Computed values

r2SCAN meta-GGA gives a neutral tellurium self-interstitial in tetragonal AgAl₂Te₄ (space group P4̄2m) (supercell size: 28 atoms, reference: pure elements) an E_form of 0.8 eV.

PET-MAD-S 1.6 (machine-learned potential) gives a neutral Zr-on-Pd antisite (site 3 of 4) in Hf2ZrPd9 (space group P4/mmm) (24-atom cell, from the pure elements) an E_form of 2.4 eV.

DFT-LDA gives a neutral Zn vacancy (site 3 of 3) in Cd4Zn3Te7 (space group Imm2) (28-atom cell, from the pure elements) (remark: doubtful: it includes the strain energy of another functional's geometry) an E_form of 2.3 eV.

DFT (PBEsol) predicts that a neutral arsenic-on-gallium antisite defect in orthorhombic ordered In₀.₅Ga₀.₅As (space group Pmc2₁) (supercell size: 32 atoms, reference: pure elements) has an E_form of 1.8 eV.

r2SCAN+D3(BJ) gives a neutral hafnium-on-titanium antisite defect (next to 3 C and 3 N) in rhombohedral HfTi₃C₂N₂ (space group R3̄m) (supercell size: 32 atoms, reference: pure elements) an E_form of 0.1 eV.

PET-OMat-S (machine-learned potential) gives a neutral gold vacancy (site 2 of 3) in tetragonal Au₅Ag (space group P4/mmm) (supercell of 24 atoms, under silver-rich conditions) an E_form of 0.2 eV.

r2SCAN+D3(BJ) predicts that a neutral aluminum self-interstitial in monoclinic Ga₂AlP₃ (space group Cm) (supercell size: 36 atoms, reference: pure elements) (remark: doubtful: it includes the strain energy of another functional's geometry) has an E_form of 4.2 eV.

MS1 predicts that a neutral oxygen interstitial defect in tetragonal HfZrAg (space group P4/nmm) (supercell size: 24 atoms, reference: pure elements) (remark: doubtful: it includes the strain energy of another functional's geometry) has an E_form of -5.7 eV.

PET-OMAD-S (machine-learned potential) gives a neutral tin-on-silicon antisite defect in tetragonal ordered Sn₀.₂₅Si₀.₂₅Ge₀.₅ (space group P4̄m2) (supercell size: 32 atoms, reference: pure elements) an E_form of 0.0 eV.

r2SCAN meta-GGA predicts that a neutral gallium vacancy (site 2 of 5) in trigonal Ga₅AlAsSb₅ (space group P3m1) (supercell size: 36 atoms, reference: pure elements) (remark: doubtful) has an E_form of 2.3 eV.

r2SCAN meta-GGA predicts that a neutral In-on-As antisite in In2GaAsSb2 (space group P-4m2) (24-atom cell, from the pure elements) has an E_form of 1.9 eV.

r2SCAN meta-GGA gives a neutral lanthanum vacancy in monoclinic KLaSiSe₄ (space group P2₁) (supercell size: 28 atoms, reference: pure elements) an E_form of 8.5 eV.

WC predicts that a neutral scandium vacancy (site 7 of 7) in orthorhombic ordered Sc₇Hf₀.₅Ti₀.₅ (space group Amm2) (supercell size: 32 atoms, reference: pure elements) (remark: doubtful: it includes the strain energy of another functional's geometry) has an E_form of 2.4 eV.

TM predicts that a neutral antimony vacancy (site 3 of 5) in triclinic In₃Ga₄As₂Sb₅ (space group P1) (supercell size: 28 atoms, reference: pure elements) (remark: doubtful: it includes the strain energy of another functional's geometry) has an E_form of 2.7 eV.

HSE06 hybrid DFT predicts that a neutral Cl interstitial in Cs2RhF4Cl2 (space group I4/mmm) (36-atom cell, from the pure elements) (remark: doubtful: it includes the strain energy of another functional's geometry) has an E_form of 1.5 eV.

SOGGA11 predicts that a neutral nitrogen-on-tin antisite defect in tetragonal Fe₂CoSnN (space group P4/mmm) (supercell size: 30 atoms, reference: pure elements) (remark: doubtful: it includes the strain energy of another functional's geometry) has an E_form of 2.5 eV.

r2SCAN+SOC gives a neutral P vacancy (site 2 of 2) in In3Ga5P2As6 (space group P1) (32-atom cell, from the pure elements) (remark: doubtful: it includes the strain energy of another functional's geometry) an E_form of 2.9 eV.

r2SCAN meta-GGA gives a neutral antimony vacancy (8-fold site) in orthorhombic BaCaZnSb₂ (space group Cmc2₁) (supercell size: 30 atoms, reference: pure elements) an E_form of 3.2 eV.

PET-OMat-S (machine-learned potential) gives a neutral Se vacancy in RbMnSe2 (space group I-4m2) (36-atom cell, from the pure elements) an E_form of 1.1 eV.

r2SCAN+rVV10 gives a neutral S-on-In antisite in Sc4InC2S (space group P-6m2) (32-atom cell, from the pure elements) an E_form of -1.3 eV.

r2SCAN meta-GGA predicts that a neutral zirconium self-interstitial in hexagonal ZrTiCSe (space group P6̄m2) (supercell size: 32 atoms, reference: pure elements) has an E_form of 8.6 eV.

MS-B86bl gives a neutral phosphorus vacancy (next to 3 Al and 1 In) in trigonal In₃AlN₂P₂ (space group P3m1) (supercell size: 32 atoms, reference: pure elements) (remark: doubtful: it includes the strain energy of another functional's geometry) an E_form of 3.3 eV.

r2SCAN+SOC predicts that a neutral Zn vacancy (site 2 of 2) in TiRh4Zn2Ga (space group P4/mmm) (32-atom cell, from the pure elements) has an E_form of 2.7 eV.

r2SCAN meta-GGA gives a neutral Cu interstitial in Cd5S2Se2Te (space group P1) (30-atom cell, from the pure elements) an E_form of 2.0 eV.

r2SCAN+D3(BJ) predicts that a neutral lutetium vacancy (site 2 of 2) in monoclinic Lu₂TaNbO₈ (space group P2) (supercell size: 24 atoms, reference: pure elements) (remark: doubtful: it includes the strain energy of another functional's geometry) has an E_form of 15.5 eV.

PET-OMat-S+D3(BJ) (machine-learned potential) gives a neutral gallium-on-indium antisite defect (site 1 of 2) in monoclinic In₂GaAs₃ (space group P2₁) (supercell size: 24 atoms, reference: pure elements) an E_form of -0.1 eV.

r2SCAN meta-GGA gives a neutral cadmium-on-mercury antisite defect (site 1 of 2) in monoclinic CdHg₂Zn₃Te₆ (space group Pm) (supercell size: 24 atoms, reference: pure elements) an E_form of -0.7 eV.

PET-OMat-S (machine-learned potential) predicts that a neutral cobalt vacancy (site 3 of 5) in orthorhombic LaHfCo₁₀ (space group Pmmm) (supercell size: 24 atoms, reference: pure elements) has an E_form of 1.1 eV.

HSE06 hybrid DFT gives a neutral germanium-on-silicon antisite defect (site 2 of 4) in tetragonal Ge₅Si₇ (space group P4̄m2) (supercell of 48 atoms, under germanium-rich conditions) (remark: doubtful: it includes the strain energy of another functional's geometry) an E_form of 0.0 eV.

r2SCAN+D3(BJ) predicts that a neutral bromine vacancy (site 1 of 2) in tetragonal ordered AgBr₀.₇₅I₀.₂₅ (space group I4̄2m) (supercell size: 32 atoms, reference: pure elements) (remark: doubtful: it includes the strain energy of another functional's geometry) has an E_form of 3.0 eV.

HSE06 hybrid DFT gives a neutral oxygen interstitial defect in orthorhombic Ti₄ZnN₂ (space group Cmcm) (supercell size: 42 atoms, reference: pure elements) (remark: doubtful: it includes the strain energy of another functional's geometry) an E_form of -2.9 eV.

HSE06 hybrid DFT gives a neutral rubidium vacancy in trigonal CsRbCdHgSb₂ (space group P3m1) (supercell size: 24 atoms, reference: pure elements) (remark: doubtful: it includes the strain energy of another functional's geometry) an E_form of 2.3 eV.